{"compound": "silicon (100) surface (2×1) whose dimers each carry one hydrogen atom and one OH group, with all the groups on the same side of the row", "system": "Si atom (in C4H12NSi; bonded to 2 H and N, and to O of the surface) of the adsorbed product of the step O-H* + SiH2(NEt2)2 → O-SiH2(NEt2)* + HNEt2, 0.85 nm⁻² coverage", "method": "r²SCAN ΔSCF on r²SCAN+rVV10 geometries", "remark": "its lab check passed, but had no case like this; the surface is metastable, as it has a lower form; the product may have lower forms", "core-level Si 2p3/2 binding energy (from the vacuum level of the adsorbate-free surface, calibrated to one measured line) [eV]": 106.11, "core-level Si 2p3/2 binding-energy shift (relative to the substrate's own line) [eV]": 2.54, "initial-state part of the Si 2p3/2 shift (relative to the substrate's own line) [eV]": 0.76, "final-state (screening) part of the Si 2p3/2 shift (relative to the substrate's own line) [eV]": 1.78}
{"compound": "pristine β-Si₃N₄(101̄0)", "system": "surface Si atom (bonded to 3 N, and to O of the adsorbate; 0.3 Å above the adsorbate-free surface's top heavy atom) beside intact adsorbed EtOH, 0.76 nm⁻² coverage", "method": "HSE06 ΔSCF on r²SCAN+rVV10 geometries", "remark": "its lab check passed, but had no case like this; a bond of the surface opens", "core-level Si 2p3/2 binding energy (from the vacuum level of the adsorbate-free surface, calibrated to one measured line) [eV]": 108.47, "core-level Si 2p3/2 binding-energy shift (relative to the substrate's own line) [eV]": 1.03}
{"compound": "Si0.5Ge0.5(100), with OH on each dimer's Si and H on its Ge, on alternate sides of the row", "system": "surface Si atom (bonded to 2 Si and Ge, and to F of the adsorbate; 3.0 Å below the adsorbate-free surface's top heavy atom) beside reacted SF6 (split into F4S (with no bond to the surface) and 2 × F (on Si)), coverage 0.82 per nm²", "method": "r²SCAN ΔSCF on r²SCAN+rVV10 geometries", "remark": "its lab check passed, but had no case like this; one random arrangement of the alloy; other products may be lower", "core-level Si 2p3/2 binding energy (from the vacuum level of the adsorbate-free surface, calibrated to one measured line) [eV]": 104.77, "core-level Si 2p3/2 binding-energy shift (relative to the substrate's own line) [eV]": 1.14, "initial-state part of the Si 2p3/2 shift (relative to the substrate's own line) [eV]": 0.75, "final-state (screening) part of the Si 2p3/2 shift (relative to the substrate's own line) [eV]": 0.39}
{"compound": "amorphous SiO2 with 4.1 Si-CH3 per nm²", "system": "surface Si atom (bonded to 2 O and C, and to N of the adsorbate; 1.5 Å below the adsorbate-free surface's top heavy atom) beside adsorbed atomic N, coverage 0.69 per nm²", "method": "HSE06 ΔSCF on r²SCAN+rVV10 geometries", "remark": "its lab check passed, but had no case like this; one small patch, and a learned potential made the glass; at best metastable, as a reacted form is lower; a bond of the surface opens", "core-level Si 2p3/2 binding energy (from the vacuum level of the adsorbate-free surface, calibrated to one measured line) [eV]": 107.04, "core-level Si 2p3/2 binding-energy shift (relative to the substrate's own line) [eV]": -1.07}
{"compound": "bare TiSi₂ (001) substrate (C54 phase)", "system": "Si atom (in Br2Si; bonded to 2 Br, and to 2 Si and 2 Ti of the surface) of reacted SiBr4 (split into Br2Si (on Si and Ti) and 2 × Br (on Ti)), 0.64 nm⁻² coverage", "method": "r²SCAN ΔSCF on r²SCAN+rVV10 geometries", "remark": "its lab check passed, but had no case like this; the thin slab distorts; the surface is metastable, as it has a lower form; other products may be lower", "core-level Si 2p3/2 binding energy (from the Fermi level, calibrated to one measured line) [eV]": 100.14, "core-level Si 2p3/2 binding-energy shift (relative to the substrate's own line) [eV]": 1.17, "initial-state part of the Si 2p3/2 shift (relative to the substrate's own line) [eV]": 1.30, "final-state (screening) part of the Si 2p3/2 shift (relative to the substrate's own line) [eV]": -0.13}
{"compound": "clean W(110) surface", "system": "Si atom (bonded to 2 H and 2 I, and to 4 W of the surface) of intact adsorbed SiH2I2, 0.88 nm⁻² coverage", "method": "PBEsol ΔSCF on r²SCAN+rVV10 geometries", "remark": "its lab check passed, but had no case like this; at best metastable, as a reacted form is lower", "core-level Si 2p3/2 binding energy (from the Fermi level, calibrated to one measured line) [eV]": 100.36}
{"compound": "ZrO₂(1̄11) (monoclinic, hydroxylated, bridging OH at 4.5 nm⁻²)", "system": "Si atom (bonded to 4 O, and to O of the surface) of intact adsorbed Si(OEt)4, 0.75 nm⁻² coverage", "method": "r²SCAN ΔSCF on r²SCAN+rVV10 geometries", "remark": "its lab check passed, but had no case like this; a bond of the surface opens", "core-level Si 2p3/2 binding energy (from the vacuum level of the adsorbate-free surface, calibrated to one measured line) [eV]": 107.65}
{"compound": "Ir(111) with a quarter monolayer of O adsorbed at fcc hollows in a (2×2) pattern", "system": "Si atom (bonded to O and 3 C) of intact adsorbed SiMe3(OH), 0.98 nm⁻² coverage", "method": "PBEsol ΔSCF on r²SCAN+rVV10 geometries", "remark": "its lab check passed, but had no case like this", "core-level Si 2p3/2 binding energy (from the Fermi level, calibrated to one measured line) [eV]": 100.74}